First-principles data

r2SCAN+U gives K2CuCl4·2H2O (P42/mnm) a Cu local moment of 0.70 μB. DFT (r2SCAN) gives Ba6In2P (P21/c) an electronic DOS at the Fermi energy of 0.34 per eV per atom.